Computed values

[rev-vdW-DF2] breakdown of CF3C(O)O already adsorbed on iridium (211) into CF3* and CO2* (remark: this method missed its lab check): Ea from the adsorbed reactant = 2.11 eV
[r2SCAN+rVV10//rev-vdW-DF2] CCN* → CN* + C* on Al/Ir-terminated IrAl(110) (remark: the same calculation in rev-vdW-DF2 missed its lab check; the surface itself rearranges): Ea from the adsorbed reactant = 1.36 eV
[rev-vdW-DF2] reaction CH2C(CH2)C(CH)CH* → CH2C(CH2)CCH* + CH* on Ru/Si-terminated CsCl-type RuSi(110) (remark: this method missed its lab check; the surface itself rearranges): Ea from the adsorbed reactant = 1.17 eV
[optB88-vdW//rev-vdW-DF2] reaction Ru(PhEt)(chd)* → Ru(cyclo[CH2CHCHCHCHCH])(PhEt)* + H* on Ru(0001) precovered with 7.5 NH per nm², 1.59 nm² cell, PhEt: ethylbenzene, chd: 1,3-cyclohexadiene (remark: the same calculation in rev-vdW-DF2 missed its lab check on clean surfaces' barriers): Ea from the adsorbed reactant = 0.94 eV
[RPBE//rev-vdW-DF2] dissociation of adsorbed N2H4 into 2 adsorbed NH2 on Mo(110) at a Br precoverage of 3.6 nm⁻², 1.12 nm² of surface per periodic cell: Ea from the adsorbed reactant = 0.31 eV, reverse barrier height, Eb,rev, from products at infinite separation on the surface = 2.77 eV, transition-state energy relative to that on the clean surface, both referenced to the gas phase = 0.13 eV
[RPBE//rev-vdW-DF2] reaction RhCp(CO)2* → Rh(CO)2* + (Cp)* on Rh(111) precovered with 5.1 H per nm², supercell area of 1.57 nm² (remark: only an estimate, as no saddle converged; DFT didn't follow the whole path): Ea from the adsorbed reactant = 1.01 eV, apparent activation energy relative to the gas-phase reactant = -0.32 eV
[rev-vdW-DF2] CH2CH2I* → C2H4* + I* on Ni(111) (remark: this method missed its lab check; the saddle is mainly another motion than the bond's breaking): Ea from the adsorbed reactant = 0.09 eV
[RPBE//rev-vdW-DF2] surface reaction cyclo[C(CH2CH3)(SiI)CHCHCHCH](ads) → EtCp(ads) + SiI(ads) on NiSi(111) with mixed Ni/Si termination: Ea from the adsorbed reactant = 0.61 eV
[r2SCAN+rVV10//rev-vdW-DF2] reaction C2* → 2 C* on Si/Ti-terminated C54-TiSi2(131) (axes a < b < c) (remark: the same calculation in rev-vdW-DF2 missed its lab check; the saddle has no imaginary mode on a rigid slab; the surface itself rearranges; a much lower path may exist): Ea from the adsorbed reactant = 1.81 eV
[r2SCAN+rVV10//rev-vdW-DF2] surface reaction cyclo[CH2CH2CH2CH2CH2]* → cyclo[CH2CH2CH2CH2CH]* + H* on a δ-Ni2Si(100) surface terminated by Ni (axes chosen so that b < a < c) (remark: the same calculation in rev-vdW-DF2 missed its lab check): Ea from the adsorbed reactant = 0.82 eV, apparent activation energy relative to the gas-phase reactant = 0.02 eV
[rev-vdW-DF2] the reaction CH3N* → CH2N* + H* on Si-terminated PtSi(011) (axes b < a < c) (remark: this method missed its lab check; the surface itself rearranges): Ea from the adsorbed reactant = 0.54 eV
[rev-vdW-DF2] the reaction AlI* → Al* + I* on Al/Sc-terminated Al3Sc(111) (remark: this method missed its lab check): Ea from the adsorbed reactant = 0.03 eV, apparent activation energy relative to the gas-phase reactant = -2.09 eV
[RPBE//rev-vdW-DF2] reaction Ta(N(CH3)2)2(NH2)* → Ta(N(CH3)2)2* + NH2* on N-terminated ε-TaN(10-11): Ea from the adsorbed reactant = 0.66 eV
[RPBE//rev-vdW-DF2] reaction Ti(CH3CH(CH3)O)(NH2)* → Ti(CH3CH(CH3)O)* + NH2* on N/Ti-terminated TiN(100): Ea from the adsorbed reactant = 2.11 eV
[optB88-vdW//rev-vdW-DF2] the reaction SiH3SiH2SiH2* → SiH2SiH2* + SiH3* on Si-terminated tetragonal WSi2(112) (remark: the same calculation in rev-vdW-DF2 missed its lab check): Ea from the adsorbed reactant = 0.80 eV
[rev-vdW-DF2] the reaction CH3CH2CH2CH3* → CH3CH2CH2CH2* + H* on Al/Ni-terminated NiAl(110) (remark: this method missed its lab check): Ea from the adsorbed reactant = 1.34 eV, apparent activation energy relative to the gas-phase reactant = 0.99 eV
[optB88-vdW//rev-vdW-DF2] decomposition of adsorbed SiH2I2 to adsorbed SiH2I and adsorbed I on silicon-terminated CoSi2(111) with 16.1 preadsorbed silicon atoms per square nanometer, supercell area of 1.12 nm² (remark: the same calculation in rev-vdW-DF2 missed its lab check on clean surfaces' barriers): Ea from the adsorbed reactant = 0.49 eV, reverse barrier height, Eb,rev, from products at infinite separation on the surface = 1.56 eV, apparent activation energy relative to the gas-phase reactant = -0.12 eV, transition-state energy relative to that on the clean surface, both referenced to the gas phase = 0.05 eV
[rev-vdW-DF2] surface reaction cyclo[C(CHCH2)CHCHCHCH](ads) → cyclo[C(CHCH)CHCHCHCH](ads) + H(ads) on Co(0001) (remark: this method missed its lab check): Ea from the adsorbed reactant = 0.53 eV
[rev-vdW-DF2] SiH2I2* dissociation into SiHI2* and H* on the Si-terminated (112) surface of tetragonal MoSi2 with 12.1 preadsorbed O atoms per nm², supercell area of 1.24 nm² (remark: this method missed its lab check on clean surfaces' barriers; the surface itself rearranges; the layer has a lower arrangement that the search missed; may include a further rebuilding of the surface): Ea from the adsorbed reactant = 1.07 eV, reverse barrier height, Eb,rev, from products at infinite separation on the surface = 1.47 eV
[optB88-vdW//rev-vdW-DF2] the reaction CHC* → C2* + H* on Mo/N-terminated β-Mo2N(001) (remark: the same calculation in rev-vdW-DF2 missed its lab check): Ea from the adsorbed reactant = 1.07 eV
[rev-vdW-DF2] breakdown of CCCCC already adsorbed on Al/Co-terminated CoAl(110) into CCC* and C2* (remark: this method missed its lab check): Ea from the adsorbed reactant = 1.40 eV
[optB88-vdW//rev-vdW-DF2] elementary step *HBr → *Br + *H on the Al-terminated (110) surface of Al3Ti (remark: the same calculation in rev-vdW-DF2 missed its lab check): Ea from the adsorbed reactant = 0.07 eV, apparent activation energy relative to the gas-phase reactant = -0.24 eV
[RPBE//rev-vdW-DF2] reaction CH3* → CH2* + H* on Al-terminated RuAl(100) precovered with 7.4 CH3 per nm², supercell area of 1.07 nm² (remark: the layer rearranges into a higher form than its reference, and a lower one may exist): Ea from the adsorbed reactant = 1.58 eV
[optB88-vdW//rev-vdW-DF2] CH3C(CH2)(CH3)NH2* → CH3C(CH)(CH3)NH2* + H* on Cu(111) (remark: the same calculation in rev-vdW-DF2 missed its lab check): Ea from the adsorbed reactant = 1.25 eV